{"compound": "amorphous gallium zinc oxide with an atomic Ga:Zn ratio of 5:1", "system": "Ga atom (bonded to 5 O; to 4 O without the defect; 2.56 Å from the defect) at interstitial H (charge +1; as a hydroxyl; nearest metals Ga at 2.5 Å, Ga at 2.6 Å, Ga at 2.6 Å, Ga at 2.7 Å and Ga at 3.3 Å)", "method": "DFT-r2SCAN", "remark": "not checked against measurements; a learned potential made the glass; includes a lasting rearrangement of the glass; without the cell's charged background, about 0.2 eV higher per unit of positive charge; with the core hole its sign may differ", "initial-state ΔBE(Ga 1s) vs. the Ga mean in the defect-free film [eV]": -0.64, "initial-state Ga 1s core-level binding energy shift relative to the same atom in the defect-free structure [eV]": -0.50}
{"compound": "amorphous indium gallium oxide with an atomic In:Ga ratio of 1:2", "system": "Ga atom (bonded to 5 O; 3.49 Å from the defect) at an O vacancy holding one H (charge +1; as H on metal; the missing O was bonded to 3 Ga; nearest metals Ga at 1.6 Å, Ga at 2.8 Å, Ga at 2.9 Å, In at 3.1 Å and Ga at 3.5 Å)", "method": "DFT-r2SCAN", "remark": "not checked against measurements; a learned potential made the glass; without the cell's charged background, about 0.2 eV higher per unit of positive charge; with the core hole its sign may differ", "initial-state ΔBE(Ga 1s) vs. the Ga mean in the defect-free film [eV]": 0.01, "initial-state Ga 1s core-level binding energy shift relative to the same atom in the defect-free structure [eV]": -0.05}
{"compound": "amorphous gallium zinc oxide with an atomic Ga:Zn ratio of 1:1", "system": "Ga atom (bonded to 4 O; 3.82 Å from the defect) at an O vacancy holding one H (charge +1; as H on metal; the missing O was bonded to 2 Ga and 1 Zn; nearest metals Ga at 1.8 Å, Zn at 2.1 Å, Ga at 2.8 Å, Zn at 2.9 Å and Ga at 3.2 Å)", "method": "DFT-r2SCAN", "remark": "not checked against measurements; a learned potential made the glass; without the cell's charged background, about 0.2 eV higher per unit of positive charge; with the core hole its sign may differ", "initial-state ΔBE(Ga 1s) vs. the Ga mean in the defect-free film [eV]": -0.20, "initial-state Ga 1s core-level binding energy shift relative to the same atom in the defect-free structure [eV]": 0.02}
{"compound": "amorphous In-Ga-Zn oxide (In:Ga:Zn = 3:2:1)", "system": "Ga atom (bonded to 5 O; 3.97 Å from the defect) at an O vacancy (charge 0; the missing O was bonded to 3 In and 1 Ga; nearest metals Ga at 1.6 Å, In at 2.0 Å, In at 2.6 Å, In at 2.6 Å and In at 3.6 Å)", "method": "DFT-r2SCAN", "remark": "not checked against measurements; a learned potential made the glass; with the core hole its sign may differ", "initial-state ΔBE(Ga 1s) vs. the Ga mean in the defect-free film [eV]": -0.16, "initial-state Ga 1s core-level binding energy shift relative to the same atom in the defect-free structure [eV]": -0.02}
{"compound": "amorphous Ga2O3", "system": "Ga atom (bonded to 5 O; to 6 O without the defect; 3.62 Å from the defect) at an O vacancy (charge +2; the missing O was bonded to 3 Ga; nearest metals Ga at 1.7 Å, Ga at 2.0 Å, Ga at 2.8 Å, Ga at 3.3 Å and Ga at 3.3 Å)", "method": "DFT-r2SCAN", "remark": "not checked against measurements; a learned potential made the glass; includes a lasting rearrangement of the glass; without the cell's charged background, about 0.2 eV higher per unit of positive charge; with the core hole its sign may differ", "initial-state ΔBE(Ga 1s) vs. the Ga mean in the defect-free film [eV]": 0.27, "initial-state Ga 1s core-level binding energy shift relative to the same atom in the defect-free structure [eV]": 0.18}
{"compound": "amorphous In-Ga oxide (In:Ga = 1:5)", "system": "Ga atom (bonded to 4 O; 2.06 Å from the defect) at an O vacancy holding one H (charge +1; as H on metal; the missing O was bonded to 1 In and 2 Ga; nearest metals Ga at 1.9 Å, Ga at 2.1 Å, In at 2.2 Å, Ga at 3.6 Å and Ga at 3.6 Å)", "method": "DFT-r2SCAN", "remark": "not checked against measurements; a learned potential made the glass; without the cell's charged background, about 0.2 eV higher per unit of positive charge; with the core hole its sign may differ", "initial-state ΔBE(Ga 1s) vs. the Ga mean in the defect-free film [eV]": 0.54, "initial-state Ga 1s core-level binding energy shift relative to the same atom in the defect-free structure [eV]": 0.65}
{"compound": "amorphous Ga-Zn oxide (Ga:Zn = 2:1)", "system": "Ga atom (bonded to 4 O; 3.62 Å from the defect) at an O vacancy (charge 0; the missing O was bonded to 2 Ga and 1 Zn; nearest metals Ga at 1.5 Å, Ga at 1.7 Å, Zn at 2.6 Å, Zn at 3.2 Å and Ga at 3.6 Å)", "method": "DFT-r2SCAN", "remark": "not checked against measurements; a learned potential made the glass; with the core hole its sign may differ", "initial-state ΔBE(Ga 1s) vs. the Ga mean in the defect-free film [eV]": -0.20, "initial-state Ga 1s core-level binding energy shift relative to the same atom in the defect-free structure [eV]": -0.01}